First-principles data

Hf in place of one Mo atom 1.1 Å below the Si-terminated tetragonal MoSi2(112) surface
functional: rev-vdW-DF2
remark: this method missed its lab check on pure metals
substitution energy of Hf for Mo relative to bulk Hf and bulk Mo: 0.38 eV
segregation energy E_seg with respect to the same type of site at a depth of 5.0 Å (negative if this site is favoured): -0.69 eV

gas-phase dissociative ionization e⁻ + Hf(CH2Ph)Cl3 → Hf(CH2Ph)Cl2 + Cl⁺ + 2 e⁻
functional: PBE0-D3(BJ)//ωB97X-D3(BJ)
remark: not checked against measurements
Eth (thermochemical, 0 K): 17.97 eV

β-phase Si3N4(0001) with surface group densities of 6.0 nm⁻² (NH2) and 6.0 nm⁻² (NH), reaction N-SiH3* + NH3 → N-SiH2(NH2)* + H2 (co-reactant's ligand exchange; following N-H* + SiH3(NiPr2) → N-SiH3* + HNiPr2; the grafted Si is bonded to one NH of the surface), 1.50 nm² cell
functional: transition-state theory on rev-vdW-DF2//r²SCAN+rVV10
remark: r2SCAN+rVV10 missed its lab check on barriers
log10(k/s⁻¹) from the adsorbed state at 300 °C: -2.5

a-Ga-Zn-O (cation ratio Ga:Zn = 2:1), random atom, defect-free
functional: r²SCAN ΔSCF
remark: not checked against measurements; a learned potential made the glass
average Ga 2p binding energy shift of 4 sites with respect to the Ga average in the defect-free film: -0.16 eV
Eb(Ga 2p, lowest of 4 sites) − Eb(Ga 2p, defect-free film mean): -0.49 eV
Eb(Ga 2p, highest of 4 sites) − Eb(Ga 2p, defect-free film mean): 0.27 eV
1σ of the Ga 2p CLS (N = 4 sites): 0.31 eV
average O 1s binding energy shift of 16 sites with respect to the O average in the defect-free film: -0.09 eV
Eb(O 1s, lowest of 16 sites) − Eb(O 1s, defect-free film mean): -0.77 eV

the gas-phase reaction ZrCp2Me2 → ZrCpMe2 + Cp
functional: PBE0-D3(BJ)
shortest Zr-C distance to the leaving ligand in the reactant: 2.502 Å
maximum Zr-C distance to the leaving ligand in the reactant: 2.544 Å
total Wiberg-Mayer bond index to the leaving ligand: 1.20
q_Bader(leaving ligand) in the reactant: -0.50 e
electronic bond dissociation energy without fragment relaxation: 488 kJ/mol

amorphous InGaZnO4 of low density (5.24 g/cm³), O atom (bonded to 4 In at 2.06 to 2.64 Å), defect-free, quenched sample 3
functional: HSE06 on r²SCAN geometries
remark: such values missed their lab check; a learned potential made the glass
¹⁷O quadrupolar coupling constant C_Q: 2.71 MHz

gaseous SeMeBr
functional: PBE0-D3(BJ)
distance from the central Se to the ligand C atom: 1.935 Å
distance from the central Se to the ligand Br atom: 2.313 Å
IAO net atomic charge on the central selenium atom: 0.20 e
Q_Bader of the central Se: 0.28 e

near-interface Ge dangling bond with three Ge back-bonds at GeO2/Ge(001), 1.5 Å into the Ge from interface 2, total charge 0, reaction: Ge-H → bare Ge + H in a nearby bond
functional: r²SCAN + harmonic transition-state theory
remark: one path at one site in one model; may include a change elsewhere in the stack; more than one step, with one saddle converged; only H's modes are counted, with one too many at the saddle; no tunnelling; not checked against measurements
kH/kD for the forward reaction at 125 °C: 1.2
kH/kD for the forward reaction at 400 °C: 1.1

gas-phase dissociative ionization e⁻ + Ir(MeCp)(C2H4)2 → Ir(MeCp)(C2H4)⁺ + C2H4 + 2 e⁻
functional: ωB97M-V//ωB97X-D3(BJ)
remark: not checked against measurements
Eth (thermochemical, 0 K): 8.75 eV

amorphous Al2O3 film surface with an areal OH density of 7.2/nm², reaction O-H* + AlMe2(OiPr) → O-AlMe(OiPr)* + CH4 (AlMe2(OiPr) = isopropoxodimethylaluminium), 1.11 nm² cell
functional: ωB97M-V//r²SCAN+rVV10
remark: r2SCAN+rVV10 missed its lab check on barriers; includes a surface proton's move; one patch of a glass that a learned potential made; the slab has a lower form
barrier height measured from the adsorbed state: 1.00 eV

the aqueous cleavage of the Ge-H bond of Ge(GeH3)2(OH)-H (a cluster model of germanium) by OH⁻, 3 further explicit waters, etchant at 1 mol/L, associative path
functional: ωB97M-V/SMD//B3LYP-D4
remark: this method missed its lab check; no saddle was found, so a constrained structure stands in for it
electronic energy of TS2 (Ge-H bond cleavage) relative to the separated reactants: 36.6 kJ/mol

a-In-Ga-O (cation ratio In:Ga = 1:1), O atom (of a hydroxyl; neighbours Ga at 1.85 Å (which has 4 O), In at 2.14 Å (3 O); H at 0.992 Å; 0.99 Å from the defect) at interstitial H (charge -1; as a hydroxyl; nearest metals Ga at 2.3 Å, In at 2.5 Å, In at 2.8 Å, In at 3.1 Å and In at 3.4 Å)
functional: LAK ΔSCF on r²SCAN geometries
remark: a learned potential made the glass; metals trap two of the electrons, and in HSE06 such forms are almost never as stable as charge +1; includes a lasting rearrangement of the glass; without the cell's charged background, about 0.2 eV higher per unit of positive charge
core-electron binding energy shift ΔCEBE of O 1s from the O mean in the defect-free film: 0.99 eV

Σ = 13, (510)[001] symmetrical tilt boundary in f.c.c. Rh
functional: RPBE
remark: not checked against measurements
work of separation of the interface: 3.08 J/m²

MoP (P-6m2), free-standing 0.65 nm thick (11-20) film, 4 atomic layers
functional: RPBE on rescaled r²SCAN geometries
Fermi-level DOS per atom: 0.750 states/(eV atom)

interstitial N at the metastable form of the Σ5 (310)[001] symmetric tilt grain boundary in θ-CuAl2, one solute atom per 0.91 nm²
functional: RPBE
remark: not checked against measurements; a lower structure may exist
segregation energy at the most stable site, relative to an interstitial site in bulk CuAl2 (negative = favourable): -0.41 eV

β-Ga2O3 (201) twin boundary
functional: DFT-PBEsol
remark: not checked against measurements; may depend on the cell's size
grain-boundary energy, γGB: 1.013 J/m²